DFT results

DFT-r2SCAN predicts that a (010) slab of TiNbGe4 in No. 38 (7.4 Å slab) (remark: doubtful: it includes the strain energy of another functional's geometry) has a surface energy of 1.42 J/m2. HSE06@PBE gives a sheet of MoSTe in P63mc (1 layer) a calculated band gap of 1.69 eV. AM05 predicts that a neutral Sn vacancy defect in HfSn2GeO8 in No. 71 (supercell of 24 atoms) has a net spin moment of the cell of 3.999 μB and a largest spin moment on one atom of 0.864 μB. DFT-PBEsol gives a (110) slab of rock-salt ScN in No. 225 (16.0 Å slab) (remark: doubtful: it includes the strain energy of another functional's geometry) a surface energy of 2.86 J/m2. DFT (LDA) predicts that Al2NP in No. 156 has an energy of formation of -0.86 eV/atom. DFT-PBEsol gives a (100) slab of AlTaO4 in No. 12 (11.6 Å slab) a mean distance to the nearest neighbour of 1.865 Å, a distance between the film's outermost nuclei of 10.21 Å and a shortest distance between two atoms of 1.801 Å. vdW-DF-C09 gives a (0001) slab of Zr3C2 in No. 167 (8.0 Å slab) a work function of 3.67 eV. DFT-PBEsol gives ZrSn3S8 in R-3m a bulk modulus of 39 GPa.